We ran GGA-PBE on BiPtY (space group F-43m, #216) and found that its lowest q = 0 optical phonon frequency ν_opt (minus sign if imaginary) is 108.7 cm⁻¹.